Cd2PbSnSeTe3 [Pm] by r2SCAN → average distance from Pb to its 3 nearest neighbors 3.104 Å, average distance from Sn to its 3 nearest neighbors 2.968 Å